DFT results

Q: What does r²SCAN+U give for iron tetrafluoride [C2/c, no. 15]?
A: The shear elastic modulus is 11 GPa and the E-modulus is 28 GPa.

Task: estimate the DFT (r2SCAN) result for intermetallic NaLi₃Cu₂Sn₂ [I-42d, no. 122].
Answer: shear elastic modulus 34 GPa and E-modulus 84 GPa

Q: What does r²SCAN+D4 give for ScHf2C2 [P-3m1]?
A: The shear elastic modulus is 82.8 GPa and the E-modulus is 208 GPa.

Task: estimate the DFT (r2SCAN) result for the barium neodymium copper telluride BaNd₃CuTe₄ [R3m, no. 160].
Answer: shear elastic modulus 23 GPa and E-modulus 60 GPa

Task: estimate the r²SCAN+rVV10 result for ZnGa3HfN5 [R3m].
Answer: shear elastic modulus 111 GPa and E-modulus 280 GPa

Task: estimate the DFT (r2SCAN) result for the lutetium hafnium oxide Lu₄HfO₈ [Cmcm, no. 63].
Answer: shear elastic modulus 49 GPa and E-modulus 131 GPa

Q: What does DFT (r2SCAN) give for Hf₂CN [I4₁/amd, no. 141]?
A: The shear elastic modulus is 205 GPa and the E-modulus is 487 GPa.

Q: What does r²SCAN+rVV10 give for RhH3 [Cmcm]?
A: The shear elastic modulus is 22 GPa and the E-modulus is 59 GPa.

Q: What does DFT (r2SCAN) give for the lithium gallium niobium nitride LiGaNbN₃ [P2₁, no. 4]?
A: The shear elastic modulus is 60 GPa and the E-modulus is 152 GPa.

Q: What does DFT (r2SCAN) give for TaNbMo2C2N2 [Pmm2]?
A: The shear elastic modulus is 247 GPa and the E-modulus is 601 GPa.

Q: What does r²SCAN+rVV10 give for the lithium yttrium aluminum selenide LiY₆Al₃Se₁₄ [P3, no. 143]?
A: The shear elastic modulus is 32 GPa and the E-modulus is 82 GPa.

Task: estimate the DFT (r2SCAN) result for the magnesium hafnium nitride Mg₄HfN₄ [I-4, no. 82].
Answer: shear elastic modulus 29 GPa and E-modulus 78 GPa

Task: estimate the r²SCAN+rVV10 result for molybdenum dioxide [P6₃/mmc, no. 194].
Answer: shear elastic modulus 63 GPa and E-modulus 160 GPa

Task: estimate the DFT (PBEsol) result for Ti₂BS [R-3m, no. 166].
Answer: shear elastic modulus 112 GPa and E-modulus 272 GPa

Q: What does r²SCAN+rVV10 give for the cesium potassium arsenide CsKAs [P4/mbm, no. 127]?
A: The shear elastic modulus is 7 GPa and the E-modulus is 16 GPa.

Task: estimate the r²SCAN+rVV10 result for BiSbTe₄ [Cm, no. 8].
Answer: shear elastic modulus 11 GPa and E-modulus 28 GPa